With r2SCAN+rVV10//rev-vdW-DF2, we obtain for an adsorption layer of NO on the (10-11) facet of hexagonal MoSi2 with silicon termination (slab area 1.07 × 10⁻¹⁴ cm² per cell) (remark: not checked against measurements; the surface itself rearranges; may be too high, as it was run without spin) an adsorption energy per adsorbate averaged over the adlayer, 8.4 per square nanometre, negative if bound of -1.95 eV.

Calculations on a bilayer of WSSe (Se-W-S from the bottom) on MoSSe (Se-Mo-S from the bottom) in AbA CbC stacking (site order bottom to top, uppercase = anion, coherently strained layers) with r2SCAN+rVV10 (remark: not checked against measurements) yield a VBM at Γ relative to the vacuum level above of -5.931 eV, a VBM weight on layer 1 from the bottom of 14 %, a VBM weight on layer 2 from the bottom of 86 %, a conduction band edge at K with respect to the vacuum level above the slab of -5.171 eV, a proportion of the conduction-band-edge state localised in layer 1 from the bottom of 100 % and a proportion of the conduction-band-edge state localised in layer 2 from the bottom of 0.00 %.

With ωB97M-V/C-PCM//B3LYP-D4, we obtain for the aqueous reaction H2O + H16OSi10 (SMILES O[SiH]1[SiH]2[SiH2][SiH]3[SiH2][SiH]([SiH2]2)[SiH2][SiH]1[SiH2]3) → H16O2Si10 (SMILES O[Si]1(O)[SiH]2[SiH2][SiH]3[SiH2][SiH]([SiH2]2)[SiH2][SiH]1[SiH2]3) + H2 (1 mol dm⁻³ in pure water, undissociated forms, no explicit solvent) (remark: checked against only a few measurements) a change in Gibbs energy on reaction at 25 °C of -82.5 kJ mol⁻¹.

Calculations on Pd substituting for Al at the (112) antiphase boundary in cubic nickel monoaluminide (NiAl) (Pm-3m, No. 221) (displacement vector 1/2[11-1]) with RPBE on r2SCAN geometries (remark: not checked against measurements) yield a segregation energy at the site closest to the fault plane (negative = bound) of -0.649 eV.

With r2SCAN-D4//PBE0-D3(BJ), we obtain for the gas-phase reaction B(OiPr)3 + HF → BF(OiPr)2 + iPrOH (remark: not checked against measurements) a reaction enthalpy at 298 K of -14.4 kJ mol⁻¹.

With r2SCAN on r2SCAN+rVV10 geometries, we obtain for a vacancy of O at the 180° domain wall on (010) in polar orthorhombic (Pca21) HfO2 (with the tetragonal pattern kept and the polar layers in register, charge +1, defect at (0.25, 0.75, 0.25) of the non-polar parent's cell, 3-fold O site, one defect per 53 Å² of wall, wall moving with oxygen staying in its cation tetrahedron) (remark: not checked against measurements; a lower form on the path isn't counted; uncorrected for its images' field, which can attract the wall) an E_b (wall step through the defect, easier direction) of 0.028 eV, an energy barrier for the domain wall to step through the defect in the harder direction of 0.029 eV, an overall DW propagation barrier across the defect site (easier direction) of 0.356 eV and an overall activation energy for the domain wall to cross the defect, harder direction of 0.364 eV.

With rev-vdW-DF2, we obtain for the H-transfer step from adsorbed CH2CCH2 to the Ir(111) surface, CH2CCH2* → CH2CCH* + H* (remark: this method missed its lab check) an activation energy (E_a) relative to the adsorbed reactant state of 0.41 eV and a transition-state energy referenced to the vapour-phase reactant of -2.25 eV.

Calculations on gaseous RhF2Cl (name: chlorodifluororhodium) with binary-encounter-Bethe (BEB) theory on Hartree-Fock orbitals with an ωB97M-V threshold (remark: not checked against measurements; Hartree-Fock's electronic state may differ from DFT's) yield a total EI cross section (100 eV) of 8.63 Å², a total EI cross section (200 eV) of 7.56 Å², a total EI cross section (500 eV) of 4.83 Å² and a total EI cross section (1000 eV) of 3.03 Å².

Calculations on an In atom (bonded to 6 O; 3.75 Å from the defect) at interstitial H (charge -1; as a hydroxyl; nearest metals Zn at 2.3 Å, Zn at 2.4 Å, Ga at 2.5 Å, In at 2.7 Å and In at 3.0 Å) in amorphous In-Ga-Zn-O (In:Ga:Zn = 1:2:1) with HSE06 on r2SCAN geometries (remark: such values missed their lab check, which had only other elements; a learned potential made the glass; metals trap two of the electrons, and in HSE06 such forms are almost never as stable as charge +1; the sign means little, as η is near 1) yield a C_Q(¹¹⁵In) of 262 MHz.

Calculations on a perovskite cell of 8 SrTiO3 units with 7 of its strontium atoms replaced by barium (single stress-free SQS, space group R3m, pseudocubic axes a ≤ b ≤ c, single-domain response at 0 K and constant strain) with r2SCAN+rVV10 with PBEsol's Born charges and ε∞ (remark: this method missed its lab check; the cell is polar, so this may be a frozen ferroelectric's response; omits the quantum motion that keeps real SrTiO3 non-polar) yield a minimum principal static relative permittivity of 33.9, an intermediate principal static dielectric constant of 69.5 and a largest principal static dielectric constant of 69.5.

With PBEsol ΔSCF on r2SCAN+rVV10 geometries, we obtain for a surface Ru atom (bonded to 6 Al and 4 Ru, and to C of the adsorbate; 0.1 Å above the adsorbate-free surface's top heavy atom; one of 2 alike) beside intact adsorbed CH2 on bare RuAl(110) (coverage 1.00 per nm²) (remark: its lab check passed, but had no case like this) a ruthenium 3d5/2 core-electron binding energy shift (ΔCEBE) from the same level in the substrate of 0.27 eV.

With DFT-r2SCAN, we obtain for N on O's site in wurtzite ZnO (P63mc) (charge -1, C3v symmetry, local vibrational mode: the highest of 3, 2-fold degenerate) (remark: its lab check passed, but had no case like this) an isotopic shift in harmonic frequency on replacing the defect's ¹⁴N with ¹⁵N of -18.0 cm⁻¹.